| Crystal | Symmetry | System | Method | Substitution energy E_sub [eV] |
|---|---|---|---|---|
| Ca1 Ga1 Zn3 | I4mm, no. 107 | substitutional Li on the Ga site, 1 in 5 | r2SCAN meta-GGA | 1.0 |